Computed values

GGA-PBEsol predicts that intermetallic MgZrRhIn [F-43m, #216] has a bulk resistivity at room temperature of 81 micro-ohm cm. GGA-PBEsol predicts that Mg<sub>3</sub>Y<sub>3</sub>PdSi<sub>2</sub> (magnesium yttrium palladium silicide) [P-62m, #189] has a bulk resistivity at room temperature of 45 micro-ohm cm. In experiments on unstrained In (I4/mmm), the resistivity is 8.4 μΩ cm (293 K). GGA-PBEsol predicts that face-centered tetragonal indium metal (uniaxially strained by +1% along [001]) has a bulk resistivity at room temperature of 8 micro-ohm cm. r²SCAN predicts that Y6Al2O [Fm-3m] has a bulk resistivity at room temperature of 63 micro-ohm cm. r²SCAN predicts that Zr<sub>2</sub>W<sub>2</sub>C<sub>3</sub> (zirconium tungsten carbide) [Imm2, #44] has a bulk resistivity at room temperature of 76 micro-ohm cm. GGA-PBEsol gives intermetallic IrCu<sub>2</sub>Al<sub>3</sub> [Cmmm, #65] a bulk resistivity at room temperature of 13 micro-ohm cm. GGA-PBEsol predicts that intermetallic Cu<sub>2</sub>In [P4/nmm, #129] has a bulk resistivity at room temperature of 5 micro-ohm cm. r²SCAN predicts that Mg5In [P-62m] has a bulk resistivity at room temperature of 8 micro-ohm cm. r²SCAN gives half-Heusler ZnNiSb a bulk resistivity at room temperature of 8 micro-ohm cm. r²SCAN predicts that intermetallic RuCuAl<sub>2</sub> [Cmmm, #65] has a bulk resistivity at room temperature of 13 micro-ohm cm. GGA-PBEsol predicts that intermetallic BaLa [P-3m1, #164] (in the unit cell of BaSr) (remark: doubtful) has a bulk resistivity at room temperature of 268 micro-ohm cm. r²SCAN gives ZrTiSi (zirconium titanium silicide) [I4/mmm, #139] a bulk resistivity at room temperature of 39 micro-ohm cm.